Computed values

Q: What does PBE give for ZrTiSi2 in Pmn21?
A: The density of electronic states g(E) within roughly 0.2 eV on either side of the Fermi level is 0.293 states/eV per atom.

Task: estimate the r²SCAN+D4 result for neutral interstitial hydrogen (Hᵢ) in rhombohedral Li₃SbS₃ in R-3 (supercell size: 28 atoms).
Answer: net magnetic moment of the simulation cell (spin only) 1 μ_B and largest on-site spin moment 0.325 μ_B

Task: estimate the PBE result for a (11-20) slab of hexagonal ZrHfN₂ in P-6m2 (4.8 Å thick layer).
Answer: work function 3.7 eV

Q: What does rSCAN give for a (100) slab of orthorhombic Al₂PAs in Pmn2₁ (9.9 Å thick layer) (remark: doubtful: it includes the strain energy of another functional's geometry)?
A: The surface formation energy is 0.9 J/m^2.

Q: What does LDA give for trigonal In₂PAs in P3m1?
A: The calculated HOMO-LUMO gap is 0.025 eV.

Q: What does LAK give for the (010) surface of PdSeS in P21/c (5.8 Å film) (remark: doubtful: it includes the strain energy of another functional's geometry)?
A: The surface formation energy is 0.4 J/m^2.

Q: What does PBE+D3(BJ) give for a sheet of HfVSe4 in C2/m (1 layer)?
A: The density of electronic states g(E) within roughly 0.2 eV on either side of the Fermi level is 0.437 states/eV per atom, the spin polarisation of the electronic states near the Fermi level is 78.10 % and the largest on-site spin moment is 1.230 μ_B.

Task: estimate the PBE result for a neutral vacant calcium site (Va_Ca) in a sheet of CaH₂O₂ (supercell size: 35 atoms).
Answer: separation of the outermost nuclei along the surface normal 4.273 Å, average displacement of first-nearest-neighbor atoms away from the defect site 0.064 Å and maximum atomic displacement in the host lattice 1.113 Å